Computed values

At the r2SCAN+rVV10 level, La2O2Te (space group I4/mmm) shows a surface energy of the lowest termination of (001) of 0.886 J/m². According to r²SCAN, Sc5SiTe5 (space group C2/m) (face: (0 0 1)) has a surface energy of the lowest termination of (001) of 0.52 J/m² and a work function of the lowest termination of (001) of 4.51 eV.